DFT results

## quartz (SiO<sub>2</sub>) (space group P3<sub>2</sub>21), substitutional As impurity at the Si site neighboring a missing O atom (As<sub>Si</sub>–v<sub>O</sub>), μ<sub>tot</sub>(q = +2) = 1 μB, μ<sub>tot</sub>(q = +1) = 0 μB, q = +1 in a metastable atomic configuration
HISS results
remark: it has rearranged away from the named sites; an unsure charge correction
mass-weighted displacement ΔQ between the charge states (+2/+1): 2.83 amu^½ Å
largest displacement of an atom between the charge states (+2/+1): 0.18 Å

## InGaZnO4 (space group P2/m), W on In's site next to interstitial H, with its cations ordered, on the In site with 6 O neighbours at a mean 2.19 Å, net spin 1 μB at charge +3 and 2 μB at charge +2
DD-r²SCAN results
remark: the pair isn't bound at some charges
mass-weighted displacement ΔQ between the charge states (+3/+2): 1.93 amu^½ Å
largest displacement of an atom between the charge states (+3/+2): 0.09 Å